Computed values

Within r2SCAN, NiMn2Sr3O9 (P-3m1) (remark: doubtful: the cell and its end members may not have kept one structure) is found to have a mixing enthalpy with respect to Pm-3m SrNiO3 and Pm-3m SrMnO3 of 1.428 meV/atom.